Calculated properties

a-Al2O3 between two TiN(001) contacts (5.2 extra O/nm²), O atom (bonded to 2 Al at 1.82 to 2.02 Å and 1 Ti at 1.86 Å; bonded to the added Al; 2.0 Å into the amorphous Al2O3 from the electrode's outer plane) at Al on Ti's site (2.0 Å into the amorphous Al2O3 from the electrode's outer plane) in a stack by r2SCAN ΔSCF (remark: atoms' shifts narrowly missed their lab check; one small model of the interface; the stack has a lower, rebuilt form; includes a wider rearrangement of the stack; atoms move off their sites; the oxide's binding energies are probably too high) -> O 1s XPS peak position in binding energy (E_F = 0, calibrated to one measured peak) 530.32 eV
monoclinic hafnia, B_i center, M_tot = 1 μ_B at q = +2, M_tot = 0 μ_B at q = +1, metastable state at q = +2 by DFT-r2SCAN (remark: one charge is never the lowest (negative U)) -> configuration coordinate displacement ΔQ for the +2/+1 transition 2.82 amu^½ Å, maximum atomic displacement between charge states +2 and +1 0.18 angstrom
H/Si(100)-(2×1) (1 ML, one H per dimer atom), C atom (in C5H6F3O2; bonded to 3 H and C) of reacted trifluoroacetylacetone (enol) (turned into C5H6F3O2 (with H from the slab, on Si)), areal coverage of 0.85 per square nanometer by PBEsol ΔSCF on r2SCAN+rVV10 geometries (remark: its lab check passed, but had no case like this; other products may be lower) -> binding energy E_b of the carbon 1s level with respect to the vacuum level of the surface without adsorbates (calibrated to one measured line) 289.92 eV
gas-phase dissociation PH2(OtBu) → PH(OtBu) + H by CCSD(T)//ωB97X-D3(BJ) (remark: not checked against measurements) -> D_0 3.24 eV
zinc-blende silicon carbide, La_Si center, defects of charge -1 at 1×10²⁰ cm⁻³, 300 K, single-mode relaxation time approximation, no scattering by free electrons or holes by PBEsol (partly with r2SCAN force constants) + T-matrix and Boltzmann transport (remark: the same calculation in r2SCAN missed its lab check on dopants that give free carriers; the defect's scattering is probably a little low; may not be converged in the phonon mesh; from a small supercell, whose images affect the defect strongly) -> 50% accumulation frequency of the lattice thermal conductivity 5.9 THz, phonon mean free path Λ corresponding to a normalized cumulative thermal conductivity of 50% 91 nm
fragmentation of surface-bound SiH3OCH(CH2N(CH3)2)(CH3) into SiH3 and 1-dimethylamino-2-propanolate (dmap) adsorbates on δ-Ni2Si(100) with nickel termination (lattice constants b < a < c), dmap: 1-dimethylamino-2-propoxide by optB88-vdW//rev-vdW-DF2 (remark: the same calculation in rev-vdW-DF2 missed its lab check; it probably has a faster way to split) -> activation energy from the adsorbed reactant 1.60 eV, TS energy vs. gas-phase reactant -1.43 eV
AlIr (Pm-3m), glide on (110) with slip vector 1/2[1-11], 3% out-of-plane tensile strain, with work against the resulting constant stress counted in the energy by DFT-r2SCAN (remark: not checked against measurements; the energy rises all the way to the end) -> γ_us (normal relaxation only) 1014 mJ/m², normalized displacement at the GSFE curve maximum, with atoms relaxed only normal to the fault plane 1
amorphous InGaZnO_x (In/Ga/Zn molar ratio 1/2/1), O atom (bonded to 2 Ga and 2 Zn; to 1 Ga and 3 Zn without the defect; 3.84 Å from the defect) at interstitial H (charge +1; as a hydroxyl; nearest metals Zn at 2.3 Å, Ga at 2.5 Å, In at 2.7 Å, Zn at 2.8 Å and Ga at 3.0 Å) by LAK on r2SCAN geometries (remark: such values missed their lab check; a learned potential made the glass; includes a lasting rearrangement of the glass; the sign means little, as η is near 1) -> C_Q(¹⁷O) 2.20 MHz
antipolar orthorhombic (Pbca) Hf0.5Zr0.5O2 doped with 6.25 cat.% Ge, -2% biaxial strain relative to the polar phase's (111) plane, lowest-energy orientation for this phase, one Hf15Zr15Ge2O64 SQS cell by r2SCAN+rVV10 -> effective coordination number around O 3.3, mean bond length of oxygen atoms 2.111 angstrom
a-MoO3 surface (4.1 OH nm⁻²) representing the native oxide of molybdenum, reaction Si(nPr)(OMe)3 → Si(nPr)(OMe)2* + OMe* (Si(nPr)(OMe)3 = trimethoxy(propyl)silane), supercell area 1.46 nm², p_gas = 10 Pa by transition-state theory on r2SCAN+rVV10 (remark: this method missed its lab check on sticking probabilities; from a constrained structure, not a true saddle; one patch of a glass that a learned potential made; with estimated vibrations) -> activation energy for reaction out of the adsorbed state from the Arrhenius equation at 250 °C 0.68 eV, log₁₀ of the Arrhenius prefactor for the surface reaction starting from the adsorbed state, in s⁻¹, at 250 °C 11.9, decadic logarithm of the rate coefficient in s⁻¹ for reaction out of the adsorbed state at 250 °C 5.3, base-10 logarithm of the reverse rate coefficient in s⁻¹ at 250 °C 3.1, log10 of the site-normalised forward rate (s⁻¹) at 250 °C, reverse step neglected -0.4
IGZO (InGaZnO4) (P2/m), Mg_Zn–V_O center, cations ordered, O site, first shell of 3 In + 1 Zn with mean distance 2.12 Å, m_tot = 1 μB at q = +1 and 0 μB at q = 0, metastable (not lowest-energy) state at q = 0 by HSE06 + one-dimensional multiphonon theory (remark: one charge is never the lowest (negative U); the pair isn't bound at some charges; such values missed their lab check badly, and real capture can be far faster) -> hole capture cross-section σ_p at 300 K via direct multiphonon emission, defect charge q = 0 before capture 1.5e-23 cm², hole capture cross-section σ_p at 450 K via direct multiphonon emission, defect charge q = 0 before capture 3.4e-22 cm², hole capture coefficient C_p at 300 K by direct multiphonon capture, initial charge state 0 1.3e-16 cm³/s, thermal activation energy of σ_p near 300 K, hole capture by the defect in charge state 0 0.18 eV
one Cu atom on free-standing graphene with a six-atom hole (one ring) whose 6 rim atoms each carry one H, at the transition state for passing through by r2SCAN+rVV10 (remark: the spin state depends on the k-mesh; the top is a crossing of two electronic states) -> Hirshfeld magnetic moment of Cu 0.15 Bohr magnetons, total magnetic moment 0 Bohr magnetons
gaseous GeOCl⁻, singlet, anion of: chlorooxogermanium by ωB97X-D3(BJ) -> Ge-O internuclear distance 1.659 angstrom, Ge-Cl internuclear distance 2.421 angstrom, Cl–Ge–O interatomic angle 106 °
Pb-doped tetragonal (P42/nmc) Hf0.5Zr0.5O2 with Pb on 6.25% of cation sites and compensating vacancies on 3.12% of O sites, relaxed lattice parameters and positions (zero stress), one Hf15Zr15Pb2O62 SQS, no configurational averaging by DFT-r2SCAN (remark: the same calculation in r2SCAN+rVV10 missed its lab check; the tetragonal cell is distorted, and is tetragonal only on average) -> orientationally averaged static dielectric constant, clamped cell 29.2, smallest eigenvalue of the static ε_r tensor at zero strain change 25.5, intermediate principal clamped static permittivity ε^S 29.3, largest principal static dielectric constant at fixed strain 32.9
single Co adatom on Ru(0001) covered by one pseudomorphic Ni layer by DFT-PBEsol (remark: it's partly embedded in the top layer; the added element's arrangement is assumed) -> energy change on exchange with a surface atom -0.096 eV
gaseous In(dmae), name: (2-dimethylaminoethoxo)indium by binary-encounter-Bethe (BEB) theory on Hartree-Fock orbitals with an ωB97M-V threshold (remark: not checked against measurements) -> maximum total ionisation cross section by electron impact 17.8 Å², peak position of the electron-impact ionization cross section 80 eV
Mo adatom on free-standing 1H-WSe2 monolayer with a W monovacancy, adsorption from the upper side, relaxed by r2SCAN+rVV10 (remark: this method missed its lab check) -> height relative to the layer mid-plane (negative below) 2.42 angstrom
previously adsorbate-free (-111) face of monoclinic-phase ZrO2 in which 1.5 oxygen atoms per nm² have been exchanged for sulfur, 1.33 nm^2 surface supercell by HSE06//r2SCAN+rVV10 -> change in the vacuum level from the unmodified surface, with potentials aligned deep in the slab 0.52 eV
bixbyite indium(III) oxide (Ia-3), C_O center, q = +2 by DFT-r2SCAN (remark: such values missed their lab check, which had only other elements) -> initial-state In 3d core-level shift ΔE_B with respect to the perfect crystal for the atom at 3.7 Å from the defect centre 1.16 eV
tetragonal tungsten disilicide (I4/mmm), r2SCAN lattice parameters and atomic positions by LAK -> specific Sharvin conductance, (001) plane 0.127 ×10¹⁵ S/m², specific Sharvin conductance, (100) plane 0.126 ×10¹⁵ S/m², specific Sharvin conductance, (110) plane 0.129 ×10¹⁵ S/m², specific Sharvin conductance, (101) plane 0.140 ×10¹⁵ S/m², specific Sharvin conductance, (111) plane 0.135 ×10¹⁵ S/m²
the gas-phase ion-pair formation e⁻ + InMe2 → InMe⁺ + CH3⁻ + e⁻ by CCSD(T)//ωB97X-D3(BJ) (remark: not checked against measurements) -> thermodynamic threshold (T = 0 K) 8.39 eV
clean NiSi(010) surface (indexed in Pnma with b as the shortest axis), O atom (in O3Ru; bonded to Ru, and to Si of the surface) of reacted RuO4 (split into O3Ru (on Ni and Si) and O (on Si)), areal coverage of 0.89 per square nanometer by r2SCAN on r2SCAN+rVV10 geometries (remark: the thin slab distorts; the surface is metastable, as it has a lower form; other products may be lower) -> ground-state q_Bader(O) -1.28 e, O Bader charge (core-hole state, incl. hole charge) -0.84 e, adsorbate Bader electron gain in the core-hole state (overstates charge transfer) 0.70
gas-phase ion-pair formation e⁻ + ZrCl4(SMe2) → ZrCl4⁻ + Me2S⁺ + e⁻ by ωB97M-V//ωB97X-D3(BJ) (remark: not checked against measurements) -> thermodynamic threshold (T = 0 K) 7.64 eV
rutile TiO2, (111) film at -2% biaxial strain, space group Cm, the ideal rutile cell's axes a ≤ b by DFT-PBEsol (remark: the same calculation in r2SCAN+rVV10 missed its lab check; functionals disagree on whether it's polar; the cell is polar, so this may be a frozen ferroelectric's response; its symmetry isn't settled; r2SCAN+rVV10 missed a lab check of how strain shifts anatase's soft mode; undoped rutile TiO2 comes out much too soft) -> polar soft-mode frequency ω_SM along a 61 cm⁻¹, wavenumber of the soft transverse optical phonon polarised along b 61 cm⁻¹, soft phonon frequency for polarization along c 61 cm⁻¹, soft-mode dielectric strength normalised to the sum over all polar phonons (E ∥ a) 0.50, fractional soft-mode contribution to ε_ion along b 0.50, relative weight of the soft mode in the phonon part of the permittivity (E ∥ c) 0.54
B32 ZnLi, r2SCAN lattice parameters and atomic positions by r2SCAN + Boltzmann transport with a constant mean free path (remark: this method missed its lab check) -> Hall carrier density at 295 K from the absolute value of the average Hall coefficient 12.3 ×10²² cm⁻³, μ_H(295 K) per nm of mean free path 0.600 cm2/V·s
amorphous InGaZnO_x (In/Ga/Zn molar ratio 1/1/2), In atom (with a share of the trapped electrons; neighbours O at 2.14, 2.15, 2.29 and 2.31 Å; nearest metal In at 2.80 Å; 5.02 Å from the defect) at interstitial H (charge -1; as a hydroxyl; nearest metals Ga at 2.4 Å, In at 2.6 Å, Zn at 2.9 Å, Ga at 3.1 Å and Ga at 3.3 Å) by DFT-r2SCAN (remark: not checked against measurements; a learned potential made the glass; metals trap two of the electrons, and in HSE06 such forms are almost never as stable as charge +1; includes a lasting rearrangement of the glass; without the cell's charged background, about 0.2 eV higher per unit of positive charge; with the core hole its sign may differ) -> initial-state contribution to the In 1s binding energy shift from the average over In atoms in the defect-free film 0.21 eV, change in the atom's initial-state In 1s binding energy on introducing the defect 0.13 eV
the reaction AlCl3* + CuCl* → AlCl4* + Cu* on Al-terminated θ-CuAl2(001) by optB88-vdW//rev-vdW-DF2 (remark: the same calculation in rev-vdW-DF2 missed its lab check; the surface itself rearranges) -> reaction barrier referenced to the separately adsorbed reactants 0.54 eV
CO2 + H⁺ + 2e⁻ channel in the electron ionization of gas-phase O2CH, parent molecule: the neutral radical of the formato ligand by ωB97M-V//ωB97X-D3(BJ) (remark: not checked against measurements) -> thermodynamic threshold (T = 0 K) 12.90 eV
pre-reaction complex of the gas-phase ligand exchange TaI5 + AlH(CH3)2 → TaHI4 + Al(CH3)2I, singlet spin state by PBE0-D3(BJ)//ωB97X-D3(BJ) (remark: not checked against measurements) -> relative enthalpy ΔH at 298 K (isolated reactants taken as zero) -36.5 kJ/mol
V_O near the interface of SiO2 on Si0.5Ge0.5(001), Si0.5Ge0.5 lattice-matched in plane to Si, 2-coordinated site (all Si) in amorphous SiO2, 0.7 Å away from interface 2 by DFT-HSE06 (remark: one site in one model; one charge is only metastable; this method missed its lab check; includes rebonding) -> configuration coordinate displacement ΔQ for the +2/0 transition 12.5 amu^½ Å
rutile TiO2 with 2 La for Ti and 1 O vacancy in 8 formula units, lowest arrangement found, (101) film clamped to the lattice of SnO2, space group P1 by r2SCAN+rVV10 (remark: not checked against measurements; the rutile cell is probably only metastable; the rutile cell is partly reconstructed; for one orientation of the dopants) -> effective number of nearest neighbors around La 6.3, maximum La displacement from the ideal position 0.67 angstrom, maximum O displacement from the ideal position 0.92 angstrom
gaseous Ir(OAc)3⁻, anion of: tris(acetato)iridium by ωB97M-V//ωB97X-D3(BJ) -> ground-state spin multiplicity (2S + 1) 2